Within r2SCAN, a Zn atom (bonded to 5 O; 3.16 Å from the defect) at interstitial H (charge +1; as a hydroxyl; nearest metals Ga at 2.6 Å, In at 2.6 Å, In at 2.6 Å, In at 3.0 Å and Zn at 3.2 Å) in amorphous multicomponent oxide with In, Ga and Zn cations in a mole ratio of 3:1:1 (remark: not checked against measurements; a learned potential made the glass; without the cell's charged background, about 0.2 eV higher per unit of positive charge; with the core hole its sign may differ) is found to have an initial-state zinc 1s core-electron binding energy minus its mean value in the film without defects of 0.27 eV and a change in the atom's initial-state Zn 1s binding energy on introducing the defect of 0.06 eV.
A Zn atom (bonded to 4 O; 3.35 Å from the defect) at an O vacancy (charge +2; the missing O was bonded to 3 In; nearest metals In at 2.3 Å, In at 2.5 Å, In at 3.0 Å, In at 3.2 Å and In at 3.3 Å) in amorphous multicomponent oxide with In, Ga and Zn cations in a mole ratio of 5:1:6 was studied in r2SCAN (remark: not checked against measurements; a learned potential made the glass; includes a lasting rearrangement of the glass; without the cell's charged background, about 0.2 eV higher per unit of positive charge; with the core hole its sign may differ), where its initial-state zinc 1s core-electron binding energy minus its mean value in the film without defects equals 0.20 eV and its change in the atom's initial-state Zn 1s binding energy on introducing the defect equals 0.02 eV.
A Zn atom (bonded to 4 O; 3.00 Å from the defect) at an O vacancy (charge +2; the missing O was bonded to 3 Ga; nearest metals Ga at 2.4 Å, Ga at 2.5 Å, Ga at 2.6 Å, Ga at 2.8 Å and Zn at 3.0 Å) in amorphous ternary oxide containing gallium and zinc in a mole ratio of 2 to 1 was studied in r2SCAN (remark: not checked against measurements; a learned potential made the glass; includes a lasting rearrangement of the glass; without the cell's charged background, about 0.2 eV higher per unit of positive charge; with the core hole its sign may differ), where its initial-state zinc 1s core-electron binding energy minus its mean value in the film without defects equals -0.26 eV and its change in the atom's initial-state Zn 1s binding energy on introducing the defect equals -0.06 eV.
Within r2SCAN, a Zn atom (bonded to 3 O; to 4 O without the defect; 1.62 Å from the defect) at an O vacancy (charge 0; the missing O was bonded to 1 In, 1 Ga and 1 Zn; nearest metals Zn at 1.6 Å, Ga at 1.9 Å, In at 1.9 Å, Ga at 2.6 Å and Ga at 3.0 Å) in amorphous InGaZnO$_4$ (remark: not checked against measurements; a learned potential made the glass; with the core hole its sign may differ) is found to have an initial-state zinc 1s core-electron binding energy minus its mean value in the film without defects of 0.57 eV and a change in the atom's initial-state Zn 1s binding energy on introducing the defect of 0.82 eV.
A Zn atom (bonded to 5 O; 2.65 Å from the defect) at an O vacancy holding one H (charge +1; as H on metal; the missing O was bonded to 1 Ga and 2 Zn; nearest metals Ga at 1.8 Å, Zn at 1.9 Å, Zn at 2.3 Å, Zn at 2.6 Å and Ga at 3.3 Å) in amorphous multicomponent oxide with In, Ga and Zn cations in a mole ratio of 1:3:6 was studied in r2SCAN (remark: not checked against measurements; a learned potential made the glass; without the cell's charged background, about 0.2 eV higher per unit of positive charge; with the core hole its sign may differ), where its initial-state zinc 1s core-electron binding energy minus its mean value in the film without defects equals -0.16 eV and its change in the atom's initial-state Zn 1s binding energy on introducing the defect equals 0.28 eV.
Within r2SCAN, a Zn atom (bonded to 4 O; 3.73 Å from the defect) at an O vacancy (charge +2; the missing O was bonded to 1 In and 2 Ga; nearest metals In at 1.8 Å, Ga at 1.9 Å, Ga at 2.2 Å, Ga at 3.5 Å and Zn at 3.7 Å) in amorphous multicomponent oxide with In, Ga and Zn cations in a mole ratio of 1:2:1 (remark: not checked against measurements; a learned potential made the glass; includes a lasting rearrangement of the glass; without the cell's charged background, about 0.2 eV higher per unit of positive charge; with the core hole its sign may differ) is found to have an initial-state zinc 1s core-electron binding energy minus its mean value in the film without defects of -0.35 eV and a change in the atom's initial-state Zn 1s binding energy on introducing the defect of -0.09 eV.
Within r2SCAN, a Zn atom (neighbours O at 1.96, 1.97 and 1.99 Å; H at 1.70 Å; nearest metal Ga at 2.98 Å; 1.7 Å from the defect) at an O vacancy holding two H (charge +2; as one H on metal and a hydroxyl; the missing O was bonded to 1 In, 1 Ga and 2 Zn; nearest metals Zn at 1.7 Å, Ga at 2.0 Å, Zn at 2.1 Å, In at 3.0 Å and Ga at 3.4 Å) in amorphous In-Ga-Zn oxide (In:Ga:Zn = 3:1:2) (remark: not checked against measurements; a learned potential made the glass; includes a lasting rearrangement of the glass; without the cell's charged background, about 0.2 eV higher per unit of positive charge; with the core hole its sign may differ) is found to have an initial-state zinc 1s core-electron binding energy minus its mean value in the film without defects of 0.85 eV and a change in the atom's initial-state Zn 1s binding energy on introducing the defect of 0.83 eV.
Within r2SCAN, a Zn atom (with a share of the trapped electrons; neighbours O at 1.96, 2.01 and 2.07 Å; nearest metal In at 2.59 Å; 3.77 Å from the defect) at an O vacancy holding one H (charge -1; as H on metal; the missing O was bonded to 2 In and 2 Zn; nearest metals Zn at 1.9 Å, In at 1.9 Å, Zn at 2.3 Å, In at 2.6 Å and Zn at 3.7 Å) in amorphous multicomponent oxide with In, Ga and Zn cations in a mole ratio of 2:1:3 (remark: not checked against measurements; a learned potential made the glass; it may ionize in a larger cell; metals trap two of the electrons, and in HSE06 such forms are almost never as stable as charge +1; without the cell's charged background, about 0.2 eV higher per unit of positive charge; with the core hole its sign may differ) is found to have an initial-state zinc 1s core-electron binding energy minus its mean value in the film without defects of 0.75 eV and a change in the atom's initial-state Zn 1s binding energy on introducing the defect of 0.69 eV.
Within r2SCAN, a Zn atom (bonded to 4 O; 3.38 Å from the defect) at an O vacancy holding one H (charge +1; as H on metal; the missing O was bonded to 1 In and 2 Ga; nearest metals Ga at 1.7 Å, Ga at 1.9 Å, In at 2.2 Å, Ga at 3.4 Å and In at 3.4 Å) in amorphous multicomponent oxide with In, Ga and Zn cations in a mole ratio of 1:4:1 (remark: not checked against measurements; a learned potential made the glass; without the cell's charged background, about 0.2 eV higher per unit of positive charge; with the core hole its sign may differ) is found to have an initial-state zinc 1s core-electron binding energy minus its mean value in the film without defects of 0.37 eV and a change in the atom's initial-state Zn 1s binding energy on introducing the defect of -0.02 eV.
A Zn atom (bonded to 4 O; 3.64 Å from the defect) at an O vacancy holding two H (charge +2; as one H on metal and a hydroxyl; the missing O was bonded to 2 Ga and 1 Zn; nearest metals Ga at 1.8 Å, Zn at 1.9 Å, Ga at 2.0 Å, Ga at 3.2 Å and Ga at 3.4 Å) in amorphous multicomponent oxide with In, Ga and Zn cations in a mole ratio of 1:1:4 was studied in r2SCAN (remark: not checked against measurements; a learned potential made the glass; without the cell's charged background, about 0.2 eV higher per unit of positive charge; with the core hole its sign may differ), where its initial-state zinc 1s core-electron binding energy minus its mean value in the film without defects equals 0.01 eV and its change in the atom's initial-state Zn 1s binding energy on introducing the defect equals 0.08 eV.
A Zn atom (bonded to 4 O; 2.64 Å from the defect) at interstitial H (charge -1; as a hydroxyl; nearest metals Zn at 2.4 Å, In at 2.6 Å, Zn at 2.6 Å, In at 2.7 Å and Zn at 2.9 Å) in amorphous multicomponent oxide with In, Ga and Zn cations in a mole ratio of 5:1:3 was studied in r2SCAN (remark: not checked against measurements; a learned potential made the glass; it may ionize in a larger cell; metals trap two of the electrons, and in HSE06 such forms are almost never as stable as charge +1; includes a lasting rearrangement of the glass; without the cell's charged background, about 0.2 eV higher per unit of positive charge; with the core hole its sign may differ), where its initial-state zinc 1s core-electron binding energy minus its mean value in the film without defects equals -0.29 eV and its change in the atom's initial-state Zn 1s binding energy on introducing the defect equals 0.02 eV.
Within r2SCAN, a Zn atom (bonded to 4 O; 3.62 Å from the defect) at an O vacancy holding one H (charge +1; as H on metal; the missing O was bonded to 2 In and 2 Zn; nearest metals Zn at 1.8 Å, In at 2.1 Å, In at 2.3 Å, Zn at 2.5 Å and In at 3.1 Å) in amorphous In-Ga-Zn oxide (In:Ga:Zn = 1:1:2) (remark: not checked against measurements; a learned potential made the glass; without the cell's charged background, about 0.2 eV higher per unit of positive charge; with the core hole its sign may differ) is found to have an initial-state zinc 1s core-electron binding energy minus its mean value in the film without defects of 0.32 eV and a change in the atom's initial-state Zn 1s binding energy on introducing the defect of 0.03 eV.
Within r2SCAN, a Zn atom (bonded to 4 O; 2.54 Å from the defect) at an O vacancy (charge 0; the missing O was bonded to 2 In and 3 Zn; nearest metals Zn at 2.0 Å, In at 2.0 Å, Zn at 2.1 Å, In at 2.2 Å and Zn at 2.5 Å) in amorphous In-Zn oxide (In:Zn = 1:2) (remark: not checked against measurements; a learned potential made the glass; it may ionize in a larger cell; with the core hole its sign may differ) is found to have an initial-state zinc 1s core-electron binding energy minus its mean value in the film without defects of 0.39 eV and a change in the atom's initial-state Zn 1s binding energy on introducing the defect of -0.13 eV.
Within r2SCAN, a Zn atom (bonded to 4 O; 3.73 Å from the defect) at an O vacancy (charge 0; the missing O was bonded to 2 In, 1 Ga and 1 Zn; nearest metals Zn at 1.7 Å, Ga at 1.7 Å, In at 2.6 Å, In at 3.0 Å and In at 3.7 Å) in amorphous multicomponent oxide with In, Ga and Zn cations in a mole ratio of 3:2:1 (remark: not checked against measurements; a learned potential made the glass; with the core hole its sign may differ) is found to have an initial-state zinc 1s core-electron binding energy minus its mean value in the film without defects of 0.00 eV and a change in the atom's initial-state Zn 1s binding energy on introducing the defect of -0.09 eV.
A Zn atom (bonded to 4 O; 3.83 Å from the defect) at interstitial H (charge -1; as H on metal; nearest metals Zn at 1.6 Å, In at 2.0 Å, In at 2.4 Å, Zn at 2.8 Å and Ga at 3.7 Å) in amorphous multicomponent oxide with In, Ga and Zn cations in a mole ratio of 2:1:1 was studied in r2SCAN (remark: not checked against measurements; a learned potential made the glass; usually not the lowest form at this charge; includes a lasting rearrangement of the glass; without the cell's charged background, about 0.2 eV higher per unit of positive charge; with the core hole its sign may differ), where its initial-state zinc 1s core-electron binding energy minus its mean value in the film without defects equals -0.17 eV and its change in the atom's initial-state Zn 1s binding energy on introducing the defect equals 0.06 eV.
Within r2SCAN, a Zn atom (bonded to 4 O; 3.59 Å from the defect) at an O vacancy holding one H (charge -1; as H on metal; the missing O was bonded to 3 Ga; nearest metals Ga at 1.6 Å, Ga at 1.8 Å, Ga at 2.1 Å, Ga at 3.4 Å and Ga at 3.6 Å) in amorphous multicomponent oxide with In, Ga and Zn cations in a mole ratio of 1:3:2 (remark: not checked against measurements; a learned potential made the glass; metals trap two of the electrons, and in HSE06 such forms are almost never as stable as charge +1; without the cell's charged background, about 0.2 eV higher per unit of positive charge; with the core hole its sign may differ) is found to have an initial-state zinc 1s core-electron binding energy minus its mean value in the film without defects of -0.04 eV and a change in the atom's initial-state Zn 1s binding energy on introducing the defect of 0.00 eV.
A Zn atom (with a share of the trapped electrons; neighbours O at 1.99 and 2.01 Å; nearest metal Ga at 2.41 Å; 2.21 Å from the defect) at an O vacancy holding one H (charge -1; as H on metal; the missing O was bonded to 2 Ga and 2 Zn; nearest metals Zn at 1.9 Å, Ga at 2.1 Å, Ga at 2.1 Å, Zn at 2.2 Å and Zn at 3.2 Å) in amorphous ternary oxide containing gallium and zinc in a mole ratio of 1 to 1 was studied in r2SCAN (remark: not checked against measurements; a learned potential made the glass; metals trap two of the electrons, and in HSE06 such forms are almost never as stable as charge +1; without the cell's charged background, about 0.2 eV higher per unit of positive charge; with the core hole its sign may differ), where its initial-state zinc 1s core-electron binding energy minus its mean value in the film without defects equals 0.84 eV and its change in the atom's initial-state Zn 1s binding energy on introducing the defect equals 0.46 eV.
A Zn atom (bonded to 4 O; 2.40 Å from the defect) at interstitial H (charge +1; as a hydroxyl; nearest metals Zn at 2.4 Å, Zn at 2.5 Å, Zn at 2.5 Å, Zn at 2.6 Å and Zn at 2.7 Å) in amorphous ternary oxide containing indium and zinc in a mole ratio of 1 to 5 was studied in r2SCAN (remark: not checked against measurements; a learned potential made the glass; includes a lasting rearrangement of the glass; without the cell's charged background, about 0.2 eV higher per unit of positive charge; with the core hole its sign may differ), where its initial-state zinc 1s core-electron binding energy minus its mean value in the film without defects equals 0.40 eV and its change in the atom's initial-state Zn 1s binding energy on introducing the defect equals -0.05 eV.
A Zn atom (bonded to 4 O; 2.81 Å from the defect) at interstitial H (charge +1; as a hydroxyl; nearest metals Zn at 2.4 Å, Zn at 2.4 Å, Zn at 2.6 Å, Zn at 2.8 Å and Zn at 2.8 Å) in amorphous ternary oxide containing gallium and zinc in a mole ratio of 1 to 5 was studied in r2SCAN (remark: not checked against measurements; a learned potential made the glass; includes a lasting rearrangement of the glass; without the cell's charged background, about 0.2 eV higher per unit of positive charge; with the core hole its sign may differ), where its initial-state zinc 1s core-electron binding energy minus its mean value in the film without defects equals -0.15 eV and its change in the atom's initial-state Zn 1s binding energy on introducing the defect equals -0.02 eV.
A Zn atom (neighbours O at 1.97, 2.00 and 2.07 Å; H at 1.65 Å; nearest metal Zn at 2.67 Å; 1.65 Å from the defect) at interstitial H (charge -1; as H on metal; nearest metals Zn at 1.6 Å, In at 1.9 Å, Zn at 2.4 Å, Zn at 2.7 Å and In at 2.8 Å) in amorphous ternary oxide containing indium and zinc in a mole ratio of 1 to 1 was studied in r2SCAN (remark: not checked against measurements; a learned potential made the glass; usually not the lowest form at this charge; without the cell's charged background, about 0.2 eV higher per unit of positive charge; with the core hole its sign may differ), where its initial-state zinc 1s core-electron binding energy minus its mean value in the film without defects equals 0.60 eV and its change in the atom's initial-state Zn 1s binding energy on introducing the defect equals 0.62 eV.
Within r2SCAN, a Zn atom (neighbours O at 1.97, 1.99 and 2.05 Å; H at 1.63 Å; nearest metal Zn at 2.85 Å; 1.63 Å from the defect) at an O vacancy holding two H (charge 0; as two H on metals; the missing O was bonded to 1 In, 1 Ga and 2 Zn; nearest metals Zn at 2.0 Å, Zn at 2.0 Å, Ga at 2.5 Å, In at 2.8 Å and Zn at 3.1 Å) in amorphous multicomponent oxide with In, Ga and Zn cations in a mole ratio of 2:1:2 (remark: not checked against measurements; a learned potential made the glass; includes a lasting rearrangement of the glass; with the core hole its sign may differ) is found to have an initial-state zinc 1s core-electron binding energy minus its mean value in the film without defects of 0.98 eV and a change in the atom's initial-state Zn 1s binding energy on introducing the defect of 0.79 eV.